Simulation summary

| Crystal | Case | Method | Remark | Result |
|---|---|---|---|---|
| bare (-111) surface of the monoclinic polymorph of HfO<sub>2</sub> | ordered monolayer of the carboxylic acid C12H22O2 (R-COOH → RCOO* + H*, R = undec-10-enyl, H* on a surface anion) | optB88-vdW on rev-vdW-DF2 geometries | not checked against measurements; a small difference, which magnifies errors | energy change per molecule added on taking the packing density from 2.29 to 4.58 per nm² (negative if energy is released) -2.9 eV |
| amorphous SiO<sub>2</sub> with a methylated surface, used as a model of SiOCH, having 2.8 Si-CH<sub>3</sub> and 1.4 OH per square nanometer | inhibitor layer of (dimethylamino)dimethyl(3,3,3-trifluoropropyl)silane (bound by SiMe2(C2H4CF3)(NMe2) + H* → SiC5H10F3* + C2H7N), 1.45 nm² cell | ωB97M-V//r2SCAN+rVV10 | r2SCAN+rVV10 missed its lab check on layers' densities and losses; another form might fill its gaps; one patch of a glass that a learned potential made; the slab may have a lower form | incremental reaction energy per molecule from 0 to 0.7 molecules per nm² -1.26 eV; incremental reaction energy per molecule from 0.7 to 1.4 molecules per nm² 0.15 eV |